DFT results

Compound; Space group; System; Theory; WF [eV]; experiment
Mo(321) surface; Im-3m, No. 229; -; r²SCAN; 4.24; work function = 4.14 eV ((321) face, relative to emitter average, field emission)
Sc4BSe3(01-15) surface; R-3m, No. 166; -; r²SCAN; 2.95; -
Fe2Ni5(11-3) surface; C2/c, No. 15; -; r²SCAN; 4.74; -
CrB-type HfAl(041) surface; -; -; r²SCAN; 4.42; -
CsCl-type MgPd; Pm-3m; (211) surface; r²SCAN; 3.90; -
ZrRhCu(021) surface; Cmcm, No. 63; -; PBEsol; 3.57; -
TiFeCoAl(110) surface; F-43m, No. 216; no spin; r²SCAN; 4.54; -
BiPtTe(110) surface; P213, No. 198; -; r²SCAN+rVV10; 4.83; -
LaMg4Ag2; P42/mnm; (100) surface; r²SCAN; 3.06; -
C14 ScFe2(10-10) surface; P63/mmc, No. 194; -; r²SCAN; 3.50; -
Ta6O; C2/m; (131) surface; r²SCAN; 4.41; -
SrLa3Te4(201) surface; Cmmm, No. 65; -; r²SCAN+rVV10; 2.80; -
AlB2-type ZrB2(11-22) surface; -; -; r²SCAN; 3.73; "ZrB2 (P6/mmm): work function = 3.67 eV (extrapolated to 0 K; increases linearly with temperature, thermionic emission)"
Ba3Nb2O7(001) surface; I4/mmm, No. 139; -; r²SCAN; 1.96; -
BaAg3Al5(001) surface; Cmcm, No. 63; -; PBEsol; 2.93; -
YCuAs2; P4/nmm; (101) surface; r²SCAN; 4.54; -
NaZn4Sb3(0001) surface; P63/mmc, No. 194; -; r²SCAN+rVV10; 1.99; -
YCo2Ge2(116) surface; I4/mmm, No. 139; -; r²SCAN; 4.11; -
Heusler PrAg2In(211) surface; -; -; r²SCAN; 3.53; -
YMg4Pd(150) surface; Cmcm, No. 63; -; r²SCAN; 3.59; -
Sr3Pd2P3(0001) surface; P-62m, No. 189; -; r²SCAN; 1.77; -
VZn(101) surface; P4/mmm, No. 123; -; r²SCAN; 4.44; -
Y4CN(31-1) surface; C2/m, No. 12; -; r²SCAN; 2.54; -
Ca4S3(0001) surface; R-3m, No. 166; -; r²SCAN+rVV10; 3.89; -